Simulation summary

H3 Li1 Pd1 in Pm-3m, no. 221 / DFT (PBEsol) / calculated bandgap energy: 0.00 eV
Ge4 O9 Rb2 in P6_3/m, no. 176 / r²SCAN0 / calculated bandgap energy: 6.13 eV
H1 S1 Sc1 in P2_13, no. 198 / HSE06 hybrid DFT / calculated bandgap energy: 3.34 eV
K2 Pr1 S4 Sb1 in P2/c, no. 13 / HSE06 hybrid DFT (remark: 4f levels left out) / calculated bandgap energy: 1.84 eV
α-magnesium orthosilicate / HSE06 hybrid DFT / calculated bandgap energy: 6.78 eV [experiment: optical gap = 7.5 eV (forsterite, single crystal, onset of absorption, possibly excitonic, band gap may be higher, optical transmission)]
Mg3 Se2 Te2 in P2_1/c, no. 14 / HSEsol / calculated bandgap energy: 2.19 eV
B1 Ta3 in R-3c, no. 167 / r2SCAN meta-GGA / calculated bandgap energy: 0.00 eV
Hf1 N2 Zn1 in Pna2_1, no. 33 / HSE06 hybrid DFT / calculated bandgap energy: 3.65 eV